Calculated properties

Fm-3m KCl(100) on P-4m2 CdZnTe2(100) [zincblende (110)], fit 2 by r²SCAN+rVV10 with HSE06 band edges => valence band offset Ev(KCl) − Ev(CdZnTe₂) -3.05 eV, conduction band offset Ec(KCl) − Ec(CdZnTe₂) 2.01 eV
RbLaO₂ (101̄4) with a SrTiO₃ (100) overlayer by r²SCAN+rVV10 with HSE06 band edges => valence band offset Ev(SrTiO₃) − Ev(RbLaO₂) 0.294 eV, conduction band offset Ec(SrTiO₃) − Ec(RbLaO₂) -1.12 eV
Fm-3m MgO(100) on F-43m GaAs(110) by r²SCAN+rVV10 with HSE06 band edges => valence band offset Ev(MgO) − Ev(GaAs) -1.17 eV, conduction band offset Ec(MgO) − Ec(GaAs) 4.22 eV [lab value: the interface of GaAs with MgO: valence band offset 4.2 eV (GaAs's edge is the higher, n-type GaAs); the interface of MgO with GaAs: conduction band offset 2.2 eV (in size, (001) face, MgO on GaAs(001), photoemission)]
Ge (111) with a SiO₂ (001) (P4₁2₁2) overlayer, lattice match 2 by r²SCAN+rVV10 with HSE06 band edges => valence band offset Ev(SiO₂) − Ev(Ge) -3.70 eV, conduction band offset Ec(SiO₂) − Ec(Ge) 3.18 eV
cubic GaN (100) with a MgBr₂ (0001) overlayer by r²SCAN+rVV10 with HSE06 band edges => valence band offset Ev(MgBr₂) − Ev(GaN) -3.16 eV, conduction band offset Ec(MgBr₂) − Ec(GaN) -0.707 eV
WS₂ (0001) with a CdTe (111)B overlayer by r²SCAN+rVV10 with HSE06 band edges => valence band offset Ev(CdTe) − Ev(WS₂) -0.513 eV, conduction band offset Ec(CdTe) − Ec(WS₂) -0.726 eV
AlInN₂ (010) [wurtzite (10-10)] with a trigonal SiO₂ (101̄0) overlayer by r²SCAN+rVV10 with HSE06 band edges => valence band offset Ev(SiO₂) − Ev(AlInN₂) -2.37 eV, conduction band offset Ec(SiO₂) − Ec(AlInN₂) 2.98 eV
CaMg₂Bi₂ (0001) with a cubic ZrO₂ (111) overlayer by r²SCAN+rVV10 with HSE06 band edges => valence band offset Ev(ZrO₂) − Ev(CaMg₂Bi₂) -5.03 eV, conduction band offset Ec(ZrO₂) − Ec(CaMg₂Bi₂) -0.604 eV
InS (010) with a rhombohedral BaTiO₃ (112̄0) overlayer by r²SCAN+rVV10 with HSE06 band edges => valence band offset Ev(BaTiO₃) − Ev(InS) -2.50 eV, conduction band offset Ec(BaTiO₃) − Ec(InS) -0.721 eV
Y₂O₃ (110) with a Lu₂O₃ (110) overlayer by r²SCAN+rVV10 with HSE06 band edges => valence band offset Ev(Lu₂O₃) − Ev(Y₂O₃) 0.204 eV, conduction band offset Ec(Lu₂O₃) − Ec(Y₂O₃) 0.241 eV
P42/mnm ZnF2(110) on F-43m GaP(110) by r²SCAN+rVV10 with HSE06 band edges => valence band offset Ev(ZnF₂) − Ev(GaP) -3.94 eV, conduction band offset Ec(ZnF₂) − Ec(GaP) 0.000796 eV
RuSb₂ (010) with a BaF₂ (111) overlayer, lattice match 3 by r²SCAN+rVV10 with HSE06 band edges => valence band offset Ev(BaF₂) − Ev(RuSb₂) -4.76 eV, conduction band offset Ec(BaF₂) − Ec(RuSb₂) 3.55 eV
P4/nmm NdOCl(001) on F-43m GaP(110) by r²SCAN+rVV10 with HSE06 band edges (remark: 4f levels left out) => valence band offset Ev(NdOCl) − Ev(GaP) -2.24 eV, conduction band offset Ec(NdOCl) − Ec(GaP) 1.49 eV
P42/mnm TiO2(100) on P2/c GdTaO4(010) by r²SCAN+rVV10 with HSE06 band edges (remark: 4f levels left out) => valence band offset Ev(TiO₂) − Ev(GdTaO₄) 0.496 eV, conduction band offset Ec(TiO₂) − Ec(GdTaO₄) -1.73 eV
BP (111)A with an AlN (0001)B overlayer, lattice match 3 by r²SCAN+rVV10 with HSE06 band edges => valence band offset Ev(AlN) − Ev(BP) -3.96 eV, conduction band offset Ec(AlN) − Ec(BP) -0.266 eV
ZrMo₂O₈ (001) with a HgF₂ (110) overlayer by r²SCAN+rVV10 with HSE06 band edges => valence band offset Ev(HgF₂) − Ev(ZrMo₂O₈) -0.622 eV, conduction band offset Ec(HgF₂) − Ec(ZrMo₂O₈) -2.47 eV
In₂Se₃ (101̄0) with a MgCl₂ (0001) overlayer by r²SCAN+rVV10 with HSE06 band edges => valence band offset Ev(MgCl₂) − Ev(In₂Se₃) -2.77 eV, conduction band offset Ec(MgCl₂) − Ec(In₂Se₃) 2.37 eV
La₂GeI₂ (0001) with a LiBr (100) overlayer, lattice match 2 by r²SCAN+rVV10 with HSE06 band edges => valence band offset Ev(LiBr) − Ev(La₂GeI₂) -1.75 eV, conduction band offset Ec(LiBr) − Ec(La₂GeI₂) 3.75 eV
SeO₂ (100) with a trigonal SiO₂ (101̄0) overlayer by r²SCAN+rVV10 with HSE06 band edges => valence band offset Ev(SiO₂) − Ev(SeO₂) -2.13 eV, conduction band offset Ec(SiO₂) − Ec(SeO₂) 0.714 eV
R-3c AlF3(01-12) on P42/mnm ZnSb2O6(101) by r²SCAN+rVV10 with HSE06 band edges => valence band offset Ev(AlF₃) − Ev(ZnSb₂O₆) -2.78 eV, conduction band offset Ec(AlF₃) − Ec(ZnSb₂O₆) 5.15 eV
InSe (0001) (P6₃/mmc) with a Dy₂O₃ (110) overlayer by r²SCAN+rVV10 with HSE06 band edges (remark: 4f levels left out) => valence band offset Ev(Dy₂O₃) − Ev(InSe) -0.516 eV, conduction band offset Ec(Dy₂O₃) − Ec(InSe) 3.85 eV
cubic BN (110) with a cubic C (110) overlayer by r²SCAN+rVV10 with HSE06 band edges => valence band offset Ev(C) − Ev(BN) 1.67 eV, conduction band offset Ec(C) − Ec(BN) 1.18 eV
Y₂Si₂O₇ (110) with an YN (100) overlayer by r²SCAN+rVV10 with HSE06 band edges => valence band offset Ev(YN) − Ev(Y₂Si₂O₇) 3.50 eV, conduction band offset Ec(YN) − Ec(Y₂Si₂O₇) -2.05 eV
cubic ZrO₂ (111) with an As₂Te₃ (001) overlayer by r²SCAN+rVV10 with HSE06 band edges => valence band offset Ev(As₂Te₃) − Ev(ZrO₂) 3.14 eV, conduction band offset Ec(As₂Te₃) − Ec(ZrO₂) -1.19 eV
ZrSe₃ (001) with a MgCl₂ (0001) overlayer by r²SCAN+rVV10 with HSE06 band edges => valence band offset Ev(MgCl₂) − Ev(ZrSe₃) -3.23 eV, conduction band offset Ec(MgCl₂) − Ec(ZrSe₃) 2.83 eV
P4/nmm TmOI(001) on I4/mmm Ba2ZrO4(001) by r²SCAN+rVV10 with HSE06 band edges (remark: 4f levels left out) => valence band offset Ev(TmOI) − Ev(Ba₂ZrO₄) -1.51 eV, conduction band offset Ec(TmOI) − Ec(Ba₂ZrO₄) -2.11 eV
Bi₂TeO₆ (010) with a BaO (100) overlayer by r²SCAN+rVV10 with HSE06 band edges => valence band offset Ev(BaO) − Ev(Bi₂TeO₆) 0.965 eV, conduction band offset Ec(BaO) − Ec(Bi₂TeO₆) 1.23 eV
KN₃ (112) with a KMgF₃ (100) overlayer by r²SCAN+rVV10 with HSE06 band edges => valence band offset Ev(KMgF₃) − Ev(KN₃) -2.88 eV, conduction band offset Ec(KMgF₃) − Ec(KN₃) 1.39 eV
BaO (100) with a hexagonal Si₃N₄ (101̄0) overlayer by r²SCAN+rVV10 with HSE06 band edges => valence band offset Ev(Si₃N₄) − Ev(BaO) 0.476 eV, conduction band offset Ec(Si₃N₄) − Ec(BaO) 3.04 eV
KPrO₂ (101̄4) with a KF (100) overlayer by r²SCAN+rVV10 with HSE06 band edges (remark: 4f levels left out) => valence band offset Ev(KF) − Ev(KPrO₂) -3.24 eV, conduction band offset Ec(KF) − Ec(KPrO₂) 0.137 eV
P (010) with a BaTe (100) overlayer by r²SCAN+rVV10 with HSE06 band edges => valence band offset Ev(BaTe) − Ev(P) -0.356 eV, conduction band offset Ec(BaTe) − Ec(P) 1.29 eV
CuInSe₂ (101) with a Zn₂PN₃ (100) overlayer by r²SCAN+rVV10 with HSE06 band edges => valence band offset Ev(Zn₂PN₃) − Ev(CuInSe₂) -0.754 eV, conduction band offset Ec(Zn₂PN₃) − Ec(CuInSe₂) 2.72 eV